First-principles data

## AlPb2Br7 (P31m, #157)
r2SCAN+rVV10 results
average volume per atom: 35.0 A^3/atom

## LiFeP2O7 (C2)
r2SCAN+U results
magnetization M: 0.00 μ_B/atom

## NaBF4Ne (Pc, #7)
DFT (r2SCAN) results
theoretical density: 2.09 g/cm^3
cohesive energy (E_coh): 4.22 eV/atom

## indium tungstate (R3, #146)
DFT (PBE) results
magnetization M: 0.00 μ_B/atom

## NiSeS (Pca21, #29)
r2SCAN+rVV10 results
magnetization M: 0.00 μ_B/atom

## KLaC2O6 (P-421m, #113)
DFT (r2SCAN) results
magnetization M: 0.00 μ_B/atom

## Mg4BaGeAs2 (P4/mmm, #123)
r2SCAN+rVV10 results
Debye velocity v_D: 2.61 km/s
maximum sound velocity over all directions: 5.41 km/s
min. single-crystal sound speed (all directions): 1.60 km/s
characteristic acoustic impedance of the polycrystalline material: 17.7 MRayl
amorphous limit of the lattice thermal conductivity at 300 K from the Cahill model: 0.59 W m-1 K-1

## Pb2BaCl6 (P-6, #174)
G0W0 from r2SCAN (with r2SCAN's spin-orbit coupling added) results
smallest direct bandgap in single-shot GW (G₀W₀) with spin–orbit effects: 4.95 eV
calculated difference between the direct and fundamental band gaps (G0W0+SOC): 0.02 eV